Computed values

Task: estimate the RPBE result for the (001) surface of HfNbNi6 (Pmm2) (slab: large).
Answer: E_ad of H using RPBE -0.61 eV, E_ad of S using RPBE -2.126 eV and ΔE_H* − ΔE_S* (RPBE) 1.52 eV

Q: What does RPBE give for the (10-10) surface of Nb3GaC2 (P63/mmc, No. 194)?
A: The E_ad of H using RPBE is -0.28 eV, the E_ads of OH (RPBE) is -1.007 eV and the RPBE-calculated ΔE_ads(H) − ΔE_ads(OH) is 0.73 eV.

Q: What does RPBE give for the (0 0 1) surface of ScSe2S (P21/m, No. 11)?
A: The E_ad of H using RPBE is 0.42 eV.

Q: What does RPBE give for the (0 0 1) surface of YPt8P2 (C2/m, No. 12)?
A: The E_ad of H using RPBE is -0.07 eV, the E_ad of S using RPBE is -0.618 eV and the ΔE_H* − ΔE_S* (RPBE) is 0.55 eV.